| compound | case | method | remark | NQCC of ¹¹⁵In [MHz] | EFG asymmetry parameter η |
|---|---|---|---|---|---|
| c-indium oxide | Zn dopant on an In site neighboring a N dopant on an O site (Zn_In–N_O), charge +3, spin 1/2, on the In site with 6 O at a mean 2.19 Å, about C1 symmetry, nucleus: In with 5 O at 2.07 to 2.17 Å, 3.69 Å from the atom with the most spin | DFT-HSE06 | the sign means little, as η is near 1 | -192 | 0.91 |